DFT results

compound & symmetry & system & functional & result \\
\hline
InScZnO4 & R3m & at 8 GPa & rev-vdW-DF2 & directionally averaged hole effective mass (harmonic mean) 1.788 m_0 \\
Zn4S3Se & P3m1 & - & DFT (PBEsol) & V/N 20 Å^3/atom \\
tetragonal CaSnZr$_{2}$S$_{6}$ & P4/mmm, no. 123 & - & DFT (PBEsol) & calculated minimum vertical band gap 0.597 eV \\
Li2AgVO4 & Pmn21 & - & PBE+U & lattice constant a 6.815 Å; length of lattice vector b 5.494 Å; lattice constant c 5.326 Å \\